Simulation summary

Crystal & Space group & System & Method & Result \\
\hline
MgCo2MnO6 & R3 & - & r2SCAN+U & density 5.38 g/cm3; energy relative to competing phases 61 meV/atom \\
Ni$_{2}$Sc$_{2}$SnTe & P-4m2, No. 115 & temperature: 300 & HSE06 hybrid DFT & lattice thermal conductivity along the c axis at 300 K (BTE, HSE06) 10.76 W/(m K); HSE06 isotope effect P = κ$_{pure}$/κ$_{nat}$ − 1 on the lattice thermal conductivity at 300 K 4.9 % \\
Al$_{4}$LiPt$_{2}$ & R-3m, No. 166 & - & r2SCAN meta-GGA & average volume per atom 15.3 A^3/atom \\
Ag2Ni2Mn3FePd2(PO4)6 & C2 & - & r2SCAN+U & average volume per atom 11.5 A^3/atom \\